Simulation summary

When titanium iron nitride (TiFe3N) (space group P4/nmm, No. 129) is calculated with r2SCAN, the density is 6.90 g cm⁻³, the E_compound − E_competing phases is 59 meV/atom, the cohesive energy of the solid is 5.41 eV/atom and the D(EF) is 0.53 per eV per atom.
We ran PBE on rubidium manganese telluride (Rb2Mn3Te4) (space group Ibam, No. 72) and found that its volume per atom is 33.4 Å³/atom.
We ran PBE+U on FeNbBr6 (space group C2) and found that its E_f is -0.82 eV/atom.
When manganese tin bromide (MnSnBr4) (space group P2_12_12, No. 18) is calculated with r²SCAN+U+rVV10, the density is 4.50 g cm⁻³ and the E_compound − E_competing phases is 60 meV/atom.
We ran r2SCAN on lithium thioantimonate (space group P3_121, No. 152) and found that its magnetic moment is 0.00 μ_B/atom.
We ran r2SCAN on lead rhenium oxide (PbReO3) (space group Pm-3m, No. 221) and found that its E_f is -1.37 eV/atom.
When intermetallic ZrReOs (space group Cmcm, No. 63) is calculated with r2SCAN, the magnetic moment is 0.00 μ_B/atom.
When Cd2ThSe4 (space group Cccm) is calculated with r²SCAN+rVV10, the magnetic moment is 0.00 μ_B/atom.